{"compound": "[TiO(C3H4O3)(OH)2]2- in aqueous media", "system": "trigonal bipyramidal, singlet, ligand bound by 1 alcohol O and 1 carboxyl O; ligand, in any protonation state: L-lactate", "method": "B3LYP-D4/C-PCM with 12 explicit outer waters", "mean bond length from Ti to the ligand's alcohol O [Å]": 1.948, "mean bond length from Ti to the ligand's carboxyl O [Å]": 2.147, "mean bond length from Ti to oxo [Å]": 1.697, "mean bond length from Ti to hydroxide [Å]": 1.927, "number of hydrogen bonds donated to the outer waters": 1, "number of hydrogen bonds accepted from the outer waters": 8}